Computed values

ordered CsPbI$_{1.75}$Cl$_{1.25}$ [Pm]
functional: r2SCAN meta-GGA
E$_{mix}$ (ref. CsPbI$_3$ and CsPbCl$_3$, both Pnma): 29.25 meV/atom

vanadium molybdenum telluride V$_2$MoTe$_6$ [C2/m], freestanding sheet, 1L
functional: optB88-vdW
workfunction: 4.89 eV

intermetallic RhCo$_3$ [P4/mmm]
functional: MACE-MPA-0 (machine-learned potential)
B$_0$: 212 GPa

scandium tungsten antimonide Sc$_6$WSb$_2$ [P$\bar{6}$2m], (10$\bar{1}$0) surface plane, 19.6 Å thick
functional: DFT (PBEsol)
γ$_{surf}$: 1.12 J/m2

intermetallic Ni$_5$Cu$_3$In$_4$ [P3m1], cadmium substituting for indium (next to 3 Cu, 3 In and 8 Ni), sublattice concentration 1/12
functional: r2SCAN+SOC
remark: doubtful: it includes the strain energy of another functional's geometry
substitutional energy: 0.39 eV

intermetallic Ti$_4$FeNi, thin (110)-oriented layer, with a thickness of about 8 Å
functional: WC
electronic density of states near the Fermi level (within about 0.2 eV): 1.124 states/eV per atom

Ga2Al2NP3 [R3m], (11-20) surface, 5.5 Å film
functional: r2SCAN meta-GGA
mean NN distance: 2.141 angstrom
slab thickness between the outermost nuclei: 4.372 angstrom
minimum distance between any two atoms: 1.803 angstrom

titanium hafnium niobium carbide TiHf$_4$NbC$_6$ [P3m1], vanadium substituting for hafnium (site 1 of 4), sublattice concentration 1/16
functional: r2SCAN meta-GGA
a-axis length: 3.215 angstrom
cell parameter along the c axis: 15.73 angstrom
average distance from the dopant site to its 6 nearest neighbors: 2.223 angstrom
relative change in mean atomic volume: -1.237 %

ZrNbCoSi2 [I-4m2], Al substituting for Co, 1 in 5
functional: PBEsol+DMFT
largest persistent d-electron local moment in the paramagnet: 0.688 Bohr magnetons
largest instantaneous d-shell moment m$_{inst}$: 1.737 Bohr magnetons

Pb2Sn2SSe3 [P4mm]
functional: HSE06 hybrid DFT
computed largest energy gap near the Fermi level: 0.448 eV
computed HOMO-LUMO energy gap ΔE$_{HL}$: 0.448 eV

(100) tetragonal RbLi2F3 surface [I4/mmm], 3.9 Å thick layer
functional: HSE06 hybrid DFT
E$_{vac}$ − E$_{CBM}$: 0.85 eV

intermetallic Ta$_2$RuAl$_3$ [P6$_3$/mmc]
functional: HSE06 hybrid DFT
remark: doubtful: it includes the strain energy of another functional's geometry
ΔH$_f$: -0.54 eV per atom

Ti3O4 [Fmmm]
functional: DFT-LDA
electronic density of states near the Fermi level (within about 0.4 eV): 0.395 states/eV per atom

intermetallic YScGa [P4/nmm], (1 0 0) surface plane, 8.5 Å thick
functional: r2SCAN+D3(BJ)+SOC
computed E$_{gap}$: 0.00 eV

ordered Ga$_{0.75}$Al$_{0.25}$P$_{0.75}$As$_{0.25}$ [Pmm2], neutral gallium monovacancy (site 2 of 3), cell size N$_{atoms}$ = 32
functional: HSE06 hybrid DFT
remark: doubtful: the moment doesn't fit the electron count, so bands are partly filled on this k-mesh
computed largest energy gap near the Fermi level: 1.142 eV
computed HOMO-LUMO energy gap ΔE$_{HL}$: 0.000 eV
net spin magnetization integrated over the cell: 2 Bohr magnetons
largest single-site spin moment (m$_{max}$): 0.412 Bohr magnetons

BaYNO [Pca21], (100) surface, 10.7 Å film
functional: r2SCAN+rVV10
computed minimum vertical band gap: 1.349 eV

intermetallic MoCo$_5$Pt$_6$ [Immm], (0 0 1) surface plane, 5.7 Å thick
functional: DFT (PBEsol)
mean NN distance: 2.579 angstrom
slab thickness between the outermost nuclei: 3.722 angstrom
minimum distance between any two atoms: 2.558 angstrom

ordered Ta$_{0.5}$Nb$_{0.5}$Ni$_4$Al [P$\bar{4}$m2]
functional: PET-OMat-S (machine-learned potential)
average volume per atom: 12.4 Å³/atom

intermetallic YZnGa$_3$ [I4mm], (1 0 0) surface plane, 10.4 Å thick
functional: PET-OMAD-S (machine-learned potential)
γ$_{surf}$: 0.77 J/m2

intermetallic AuSn [Pnma]
functional: r2SCAN+rVV10
electronic density of states near the Fermi level (within about 0.2 eV): 0.434 states/eV per atom

MgBi2O6 [P42/mnm], Pb substituting for Bi, 25% Pb
functional: DFT-LDA
remark: doubtful
net spin magnetization integrated over the cell: 0.194 Bohr magnetons
largest single-site spin moment (m$_{max}$): 0.017 Bohr magnetons

yttrium indium oxide Y$_6$In$_2$O [Fm$\bar{3}$m], lead substituting for indium, sublattice concentration 1/8
functional: r2SCAN meta-GGA
electronic density of states near the Fermi level (within about 0.4 eV): 0.915 states/eV per atom

Al3 As2 Ga1 In2 P4 [Cm]
functional: M06
computed E$_{gap}$: 2.63 eV

ZrRuAl [P-62m]
functional: HSE06 hybrid DFT
computed E$_{gap}$: 0.00 eV

intermetallic Ag$_3$In$_4$Sn [P3m1], lead substituting for indium (next to 3 Ag and 9 In), sublattice concentration 1/16
functional: DFT-LDA
remark: doubtful
electronic density of states near the Fermi level (within about 0.4 eV): 0.380 states/eV per atom

ZnSnSi2O7 [C2/c], Cd substituting for Zn, 1 in 4
functional: r2SCAN meta-GGA
computed largest energy gap near the Fermi level: 3.543 eV
computed HOMO-LUMO energy gap ΔE$_{HL}$: 3.543 eV

intermetallic MgHf$_2$Ni$_9$ [C2/m], copper substituting for nickel (site 2 of 3), sublattice concentration 1/27
functional: r2SCAN meta-GGA
electronic density of states near the Fermi level (within about 0.4 eV): 0.866 states/eV per atom
spin polarization near E$_F$: -20.28 %
largest single-site spin moment (m$_{max}$): 0.304 Bohr magnetons

ScCo2BSi [I4mm], (100) surface, 5.4 Å film
functional: DFT (PBEsol)
γ$_{surf}$: 2.75 J/m2

indium gallium aluminum arsenide In$_2$GaAl$_3$As$_6$ [P1], thallium substituting for gallium, sublattice concentration 1/4
functional: BEEF-vdW
remark: doubtful: it includes the strain energy of another functional's geometry
substitutional energy: 1.14 eV

ordered Cd$_{0.25}$Zn$_{0.75}$S [Pmn2$_1$], (0 1 0) surface plane, 13.4 Å thick
functional: DFT (PBEsol)
ionization potential (IP): 5.71 eV

Sb2 Si1 Zr6 [P31m]
functional: HISS
electronic density of states near the Fermi level (within about 0.4 eV): 0.348 states/eV per atom

Na2SrThTe4 [P2/m], S substituting for Te (next to 3 Na, 1 Sr and 2 Th), 1 in 16
functional: HSE06 hybrid DFT
a-axis length: 7.903 angstrom
lattice parameter b: 4.581 angstrom
cell parameter along the c axis: 7.975 angstrom
average distance from the dopant site to its 6 nearest neighbors: 3.240 angstrom
relative change in mean atomic volume: -1.197 %